Sn2PbSi (#156) (under 1.5 GPa pressure) was studied in DFT-LDA, where its cell volume per atom equals 29.3 A^3/atom.
Within PET-OMAD-S (machine-learned potential), InGa2BPN3 (#8) is found to have a cell volume per atom of 12.5 A^3/atom.